DFT results

We ran HSE06 on the complex formed by a B-for-C substitution and a Cl-for-C substitution (B_C–Cl_C) in 4H-CSi (4H polytype, charge -1, spin 1/2, on the hexagonal site of C and the quasi-cubic site of C, about C1 symmetry, nucleus: Si with 4 C at 1.89 to 1.90 Å and 1 Si at 2.65 Å, 2.65 Å from the atom with the most spin) (remark: the isotropic part lacks core polarization) and found that its isotropic ²⁹Si hyperfine parameter A_iso is -23.6 MHz and its silicon-29 dipolar hyperfine coupling constant (A∥ − A_iso)/2 is -1.12 MHz.